{"compound": "IGZO", "space_group": "P2/m", "system": "vacancy on the O sublattice next to a vacancy on the O sublattice (V_O–V_O), ordered cations, at the O sites with nearest neighbours 3 In + 1 Zn (d_avg = 2.12 Å) and 3 In + 1 Zn (d_avg = 2.12 Å), spin moment 1 μB in the +1 charge state and 0 μB in the 0 charge state, with the 0 state in a metastable geometry", "method": "HSE06 + one-dimensional multiphonon theory", "remark": "one charge is never the lowest (negative U); other routes probably dominate; such values missed their lab check badly, and real capture can be far faster", "direct multiphonon capture cross-section at 300 K (electron capture at charge +1) [cm²]": 1.5e-19, "direct multiphonon capture cross-section at 150 K (electron capture at charge +1) [cm²]": 1e-22, "direct multiphonon capture cross-section at 450 K (electron capture at charge +1) [cm²]": 1.8e-18, "direct multiphonon capture coefficient at 300 K (electron capture at charge +1) [cm³/s]": 3.4e-12, "activation energy of the capture cross-section near 300 K (electron capture at charge +1) [eV]": 0.19}
{"compound": "alpha-quartz silicon dioxide", "space_group": "P3221", "system": "Os-for-Si substitution (Os_Si), charge +1, spin 1/2, about C2 symmetry, nucleus: O with 1 Si at 1.67 Å and 1 Os at 1.83 Å, 1.83 Å from the atom with the most spin, mean of 2 alike", "method": "hybrid DFT (HSE06)", "isotropic ¹⁷O hyperfine coupling a [MHz]": -7.99, "axial ¹⁷O hyperfine coupling b (A∥ = a + 2b) [MHz]": -17.8, "quadrupole coupling eQVzz/h of ¹⁷O [MHz]": -6.69, "field-gradient asymmetry η": 0.18, "net spin on the atom (in its Voronoi cell) [electrons]": 0.089, "net s spin on the atom (in its PAW sphere) [electrons]": 0.001}